First-principles data

We ran LDA on r2SCAN+rVV10 geometries on an unsupported 8-cation-layer ZrO2 (112) slab cleaved from the tetragonal P42/nmc phase (indexed on a 3.6 × 3.6 × 5.2 Å cell, with 1 × (O added as a peroxide) on each face per 37 Å² cell) (remark: not checked against measurements; the bare film is only metastable) and found that its energy to add oxygen from O2 to the adsorbate-free film as peroxide, per added atom (negative if downhill) is -0.854 eV. We ran PBEsol on r2SCAN+rVV10 geometries on a free-standing (001) film of 4 cation layers cut from polar orthorhombic (Pca21) HfO2 (polar axis c, 1×2 cell, with 1 × (O²⁻ added on the positive face and O²⁻ taken off on the negative face) per 52 Å² cell) (remark: not checked against measurements; it may have no barrier to the lower form; rough, as the bare film leaves this phase; only metastable) and found that its ΔE per added surface charge pair vs. the bare slab (ΔE < 0 is favorable) is 2.117 eV. When a free-standing (011) film of 6 cation layers cut from polar orthorhombic (Pca21) Hf0.5Zr0.5O2 (polar axis c, Hf and Zr in alternate planes, with 1 × (OH⁻ added on the positive face and H⁺ added on the negative face) per 37 Å² cell) is calculated with r2SCAN+rVV10 (remark: not checked against measurements; the bare film is only metastable), the reaction energy relative to the bare film per pair of charges added to the surfaces, with uptake of H2O (negative if favorable) is -3.248 eV.